Calculations on the reaction N-H* + HfCp(NMe2)3 → N-Hf(C5H5)(NMe2)2* + HNMe2 (HfCp(NMe2)3 = (cyclopentadienyl)tris(dimethylamido)hafnium) at a full inhibitor layer of benzotriazole (bound by benzotriazole + NH2* → C6H4N3* + NH3; 3.4 per nm²), less one molecule per cell, on a-Si3N4 with an areal density of 4.3 per nm² for NH2 and 4.3 per nm² for NH (simulation cell cross-section 1.16 nm²) with r2SCAN+rVV10 (remark: one patch of a glass that a learned potential made; the slab has a lower form) yield a reacting H-N distance at the transition state (shorter of two) of 1.03 Å, a reacting H-N distance at the transition state (longer of two) of 1.92 Å, a reacting Hf-N distance at the transition state (shorter of two) of 2.28 Å and a reacting Hf-N distance at the transition state (longer of two) of 2.96 Å.

Calculations on the reaction O-H* + Mo(NtBu)2(NMe2)2 → O-Mo(NtBu)2(NMe2)* + HNMe2 (Mo(NtBu)2(NMe2)2 = bis(tert-butylimido)bis(dimethylamido)molybdenum) at a full inhibitor layer of bis(dimethylamino)dimethylsilane (bound by SiMe2(NMe2)2 + H* → SiC4H12N* + C2H7N; 1.8 per nm²), less one molecule per cell, on amorphous Al2O3 surface with an OH density of 7.2 nm⁻² (simulation cell cross-section 1.11 nm²) with r2SCAN+rVV10 (remark: one patch of a glass that a learned potential made; the slab has a lower form) yield a reacting H-N distance at the transition state of 1.30 Å, a reacting Mo-O distance at the transition state of 2.24 Å, a reacting O-H distance at the transition state of 1.18 Å and a reacting Mo-N distance at the transition state of 2.17 Å.